Computed values

Q: What does QSGW give for GaAlPAs (Pmm2) (+2.25% biaxial strain in the (100) plane)?
A: The calculated minimum direct band gap is 2.167 eV.

Task: estimate the revM11 result for Pb2CaB6O12 (R-3) (-0.75% (0001) biaxial strain).
Answer: calculated electronic band gap 10.68 eV

Q: What does DFT-HSE06 give for AuBiO2 (P63/mmc)?
A: The calculated electronic band gap is 1.48 eV.

Q: What does DFT-r2SCAN give for YRu3B2 (P6/mmm)?
A: The mean density of states in a window of roughly ±0.2 eV centred on E_F is 0.625 states/eV per atom.

Task: estimate the DFT (LDA) result for Co2FeNi3 (P4/mmm).
Answer: mean density of states in a window of roughly ±0.2 eV centred on E_F 1.053 states/eV per atom, spin polarisation near the Fermi level -63.43 %, maximum spin magnetic moment on a single atom 2.368 μB, magnetocrystalline anisotropy energy (MAE, easy axis positive) 0.036 meV per atom, K_MCA (> 0 for an easy axis) 0.564 MJ/m³ and local orbital moment on the most magnetic species 0.041 μB

Q: What does PET-MAD-S 1.6+D3(BJ) (machine-learned potential) give for CuCd2GaS4 (I-42m)?
A: The V/N is 21.5 A^3/atom.

Q: What does PET-OMat-S (machine-learned potential) give for Mg2Pt9Au (P4/mmm)?
A: The C44 is 75.30 GPa, the Poisson's ratio (Voigt–Reuss–Hill average) is 0.356, the longitudinal wave speed c_L in a polycrystal is 3.902 km/s, the aggregate shear-wave velocity V_S is 1.843 km/s and the Debye temperature from elastic constants is 246.6 K.

Task: estimate the AM05 result for Sr2Pd3ZnGe4 (P-4m2).
Answer: mean density of states in a window of roughly ±0.2 eV centred on E_F 0.452 states/eV per atom

Q: What does DFT-r2SCAN give for InAl2Ga2Sb3As2 (Cm)?
A: The calculated electronic band gap is 0.33 eV.

Q: What does DFT-r2SCAN give for YSi2 (P6/mmm) (+1% uniaxial strain along [0001])?
A: The average transverse strain is -0.185 %.

Task: estimate the DFT-r2SCAN result for Sc3Ni (Cmcm).
Answer: d_max from Sc to its first coordination shell 2.625 angstrom

Q: What does PET-OMAD-S (machine-learned potential) give for Al7P2AsSb4 (R3m) (remark: without LO-TO splitting)?
A: The highest Γ-point phonon frequency is 415 1/cm.